First-principles data

[DFT (PBE)] PdNiSi2 [Pmn21, orthorhombic], +0.5% biaxial strain in the (100) plane: longest center-to-vertex distance in the Si coordination polyhedron = 2.717 Å, (100) out-of-plane strain = -0.638 %
[DFT (PBE)] ordered NiSi0.75Ge0.25 [Pm, monoclinic], -0.75% biaxial strain in the (010) plane: longest center-to-vertex distance in the Si coordination polyhedron = 2.748 Å, (010) out-of-plane strain = 1.009 %
[DFT (PBEsol)] SnGe3Si2N8 [Pm, monoclinic], +0.8% biaxial strain in the (001) plane: longest center-to-vertex distance in the Si coordination polyhedron = 1.818 Å, (001) out-of-plane strain = -0.526 %
[DFT (PBE)] GeSi2 [Cm, monoclinic], at 2 GPa: longest center-to-vertex distance in the Si coordination polyhedron = 2.418 Å, volume change = -2.355 %